Simulation summary

formula & case & method & average length of the stretching bonds [Å] & axial component of the bond's Cartesian interatomic force constant [eV/Å²] & H···O H-bond distance [Å] \\
\hline
α-cristobalite SiO2(101) slab bearing 4.9 single silanols (≡Si-OH) per square nanometer of surface & band of the O-H stretch of hydrogen-bonded OH bonded to Hf and Si (one mode per cell) at the reacting site before the step O-HfCl3* + MeNH2 → O-HfCl2(NHMe)* + HCl (earlier: HfCl4 binds at O-H and loses Cl as HCl), cell area 1.6 nm² & r²SCAN+rVV10 & 0.978 & 42.9 & 2.15 \\